Calculated properties

compound; symmetry; case; theory; remark; result
cuprite (red copper oxide); -; sulfur interstitial, ground-state configuration along the migration path; DFT (PBEsol); "a rival form or path lies close; depends on the cell's size; not checked against measurements"; relaxation volume of the defect with charge 0 17.3 Å^3
zincblende indium monophosphide; F4̄3m; defect pair of cadmium incorporated on the indium sublattice and sulfur incorporated on the phosphorus sublattice, most stable configuration of each charge state; HSE06 hybrid DFT; -; "relaxation volume of the defect with charge 0 0.8 Å^3; biaxial strain coefficient of the formation energy, (001) plane, tensile strain positive, charge state q = 0 -3 meV/%; minimum ∂E_form/∂ε over orientations, uniaxial tension along [110] with lateral relaxation, charge state 0 -2 meV/%; maximum ∂E_form/∂ε over orientations, uniaxial tension along [110] with lateral relaxation, charge state 0 -1 meV/%"
C; Fd-3m; Hf on C's site, in its lowest form at each charge; HSE06 hybrid DFT; -; "defect relaxation volume in charge state -1 at EF = E_VBM 16.3 Å^3; charge-state -1 relaxation volume, Fermi level pinned to the conduction band edge 15.5 Å^3; minimum dE_f/dε over defect orientations for biaxial tensile strain in the (001) plane, q = -1, EF at the VBM -890 meV/%; upper bound over defect orientations of the formation energy change per unit tensile biaxial strain in the (001) plane, charge -1, Fermi level at VBM -753 meV/%; strain derivative of the defect formation energy for uniaxial stress along [110] (tensile strain positive), charge state -1, EF at the VBM, minimum over defect orientations -441 meV/%; max ∂E_form/∂ε for [110] uniaxial stress, tension positive, maximum taken over orientations, charge state q = -1, εF = VBM -373 meV/%"
wurtzite ZnO; P63mc; Ag on Zn's site next to a vacancy of O, in its lowest form at each charge; HSEsol; not checked against measurements; "defect relaxation volume in charge state +2 at EF = E_VBM 16.9 Å^3; charge-state +2 relaxation volume, Fermi level pinned to the conduction band edge 21.6 Å^3; strain derivative of the defect formation energy, dE_f/dε, for biaxial tension in the (001) plane, q = +2, EF at the VBM -273 meV/%; strain derivative of the defect formation energy for uniaxial stress along [100] (tensile strain positive), charge state +2, EF at the VBM, minimum over defect orientations -112 meV/%; max ∂E_form/∂ε for [100] uniaxial stress, tension positive, maximum taken over orientations, charge state q = +2, εF = VBM -56 meV/%"
4H-carborundum; P6₃mc; defect pair of scandium incorporated on the silicon sublattice and a missing carbon atom, most stable configuration of each charge state; DD-r2SCAN; "the spin is unsure; not checked against measurements"; "defect relaxation volume in charge state -1 at EF = E_VBM 5.0 Å^3; charge-state -1 relaxation volume, Fermi level pinned to the conduction band edge 4.5 Å^3; strain derivative of the defect formation energy, dE_f/dε, for biaxial tension in the (001) plane, q = -1, EF at the VBM 12 meV/%; strain derivative of the defect formation energy for uniaxial stress along [100] (tensile strain positive), charge state -1, EF at the VBM, minimum over defect orientations -40 meV/%; max ∂E_form/∂ε for [100] uniaxial stress, tension positive, maximum taken over orientations, charge state q = -1, εF = VBM 95 meV/%"
ZB gallium monoarsenide; -; defect pair of an arsenic-on-gallium antisite and beryllium incorporated on the gallium sublattice, most stable configuration of each charge state; DD-r2SCAN; -; "defect relaxation volume in charge state +1 at EF = E_VBM -7.6 Å^3; charge-state +1 relaxation volume, Fermi level pinned to the conduction band edge 10.6 Å^3; minimum dE_f/dε over defect orientations for biaxial tensile strain in the (001) plane, q = +1, EF at the VBM 39 meV/%; upper bound over defect orientations of the formation energy change per unit tensile biaxial strain in the (001) plane, charge +1, Fermi level at VBM 44 meV/%; strain derivative of the defect formation energy for uniaxial stress along [110] (tensile strain positive), charge state +1, EF at the VBM, minimum over defect orientations 19 meV/%; max ∂E_form/∂ε for [110] uniaxial stress, tension positive, maximum taken over orientations, charge state q = +1, εF = VBM 22 meV/%"
wurtzite AlN; P63mc; Sc on Al's site next to interstitial N, in its lowest form at each charge; HSE06 hybrid DFT; not checked against measurements; "defect relaxation volume in charge state +1 at EF = E_VBM 17.6 Å^3; charge-state +1 relaxation volume, Fermi level pinned to the conduction band edge 24.6 Å^3; strain derivative of the defect formation energy, dE_f/dε, for biaxial tension in the (001) plane, q = +1, EF at the VBM -389 meV/%; strain derivative of the defect formation energy for uniaxial stress along [100] (tensile strain positive), charge state +1, EF at the VBM, minimum over defect orientations -172 meV/%; max ∂E_form/∂ε for [100] uniaxial stress, tension positive, maximum taken over orientations, charge state q = +1, εF = VBM -69 meV/%"
cubic gallium monophosphide; -; tin incorporated on the phosphorus sublattice, most stable configuration of each charge state; HSE06 hybrid DFT; not checked against measurements; "relaxation volume of the defect with charge 0 15.8 Å^3; biaxial strain coefficient of the formation energy, (001) plane, tensile strain positive, charge state q = 0 -99 meV/%; minimum ∂E_form/∂ε over orientations, uniaxial tension along [110] with lateral relaxation, charge state 0 -69 meV/%; maximum ∂E_form/∂ε over orientations, uniaxial tension along [110] with lateral relaxation, charge state 0 -28 meV/%"